Formula & Case & Theory & Remark & Result \\
\hline
activated complex [Ti(N(CH3)2)4·SiH2Cl2]‡ of the gas-phase silylation to Ti(N(CH3)2)3(SiHCl2) + HN(CH3)2 & singlet pathway, elementary step 2 of 2 & ωB97X-D3(BJ) & - & distance between the H and N atoms that become bonded in the reaction 1.02 Å; Mayer bond order of the new H–N bond made by the reaction 0.89 \\
CH2CCHC(CH2)O on Al/Ru-terminated RuAl(110) & - & rev-vdW-DF2 & - & shortest C–Ru bond length between adsorbate and surface 2.10 Å; shortest C–Al bond length between adsorbate and surface 2.23 Å; shortest O–Al bond length between adsorbate and surface 1.85 Å; shortest O–Ru bond length between adsorbate and surface 2.24 Å; max. C-C bond length (adsorbate) 1.46 Å; d(C–O) in the adsorbate 1.38 Å \\
am-SiO2 with 4.1 F per nm² of surface & ligand transfer F* + In(CH3)3 → CH3* + InF(CH3)2, which hands CH3 to a top Si atom (originally bonded to 3 O and 1 F), cell area 1.45 nm² & transition-state theory on ωB97M-V//r2SCAN+rVV10 with a CCSD(T) cluster correction & r2SCAN+rVV10 missed its lab check on barriers; one patch of a glass that a learned potential made; the surface is metastable, as it has a lower form & log10 of the rate of passing over the activation barrier in s⁻¹ per available site, gas reactant at 1 Torr, 150 °C -10.8; log10 of the rate of passing over the activation barrier in s⁻¹ per available site, gas reactant at 1 Torr, 250 °C -8.8; log10 of the rate of passing over the activation barrier in s⁻¹ per available site, gas reactant at 1 Torr, 350 °C -7.4; lg(k/s⁻¹) at 150 °C, reactant already adsorbed -6.5; lg(k/s⁻¹) at 250 °C, reactant already adsorbed -3.2; lg(k/s⁻¹) at 350 °C, reactant already adsorbed -0.9 \\
amorphous In-Ga mixed oxide with a molar In-to-Ga ratio of 1:1 & O atom (bonded to 2 In and 1 Ga; 2.97 Å from the defect) (the lower in coupling of 2 such) at an O vacancy (charge +2; the missing O was bonded to 1 In and 2 Ga; nearest metals Ga at 1.7 Å, Ga at 1.8 Å, In at 2.1 Å, Ga at 2.9 Å and Ga at 3.2 Å) & r²SCAN & such values missed their lab check; a learned potential made the glass; includes a lasting rearrangement of the glass & ¹⁷O quadrupolar coupling constant C_Q 5.42 MHz; quadrupolar asymmetry parameter ηQ 0.50 \\
amorphous In-Zn mixed oxide with a molar In-to-Zn ratio of 2:1 & In atom (bonded to 5 O at 2.07 to 2.20 Å), defect-free, melt-quenched sample 4 & r2SCAN with semicore states & such values missed their lab check, which had only other elements; a learned potential made the glass & quadrupole coupling constant C_Q of ¹¹⁵In 214 MHz \\
bare TiN(100) & ordered monolayer of the sulfonic acid C4H10O3S (R-SO3H → RSO3* + ½ H2, R = butyl), 3.74 molecules per nm², 1 per cell & rev-vdW-DF2 & this kind of calculation missed its lab check; such changes were mostly too negative & coating-induced work function change 1.07 eV \\
WCl5 + 5/2 Al(CH3)3 → W + 5/2 Al(CH3)Cl2 + 5/2 C2H6 (solid W, all other species gaseous) & - & optB88-vdW//rev-vdW-DF2 & this method missed its lab check, putting depositions too far uphill & ΔE_rxn (electronic) -6.16 eV; reaction Gibbs energy at 200 °C with all gaseous species at partial pressures of 1 bar -6.44 eV; reaction Gibbs energy at 300 °C with all gaseous species at partial pressures of 1 bar -6.53 eV; reaction Gibbs energy at 400 °C with all gaseous species at partial pressures of 1 bar -6.62 eV \\
solid Cr(C8H12BN)(CO)3 (C8H12BN has SMILES C1=CB2CCCCN2C=C1) & molecular solid crystallizing in P21/c, primitive cell containing 4 formula units & PBE0-D4//rev-vdW-DF2 & the same calculation in rev-vdW-DF2 missed its lab check on differences between like compounds; melting and decomposition are ignored; this method overstates metal-organics' vapor pressures, on average over tenfold & base-10 logarithm of the vapor pressure in Pa at 25 °C -1.6; base-10 logarithm of the vapor pressure in Pa at 100 °C 2.0; base-10 logarithm of the vapor pressure in Pa at 150 °C 3.7; base-10 logarithm of the vapor pressure in Pa at 200 °C 5.0; sublimation temperature at 1 Torr vapor pressure 376 K \\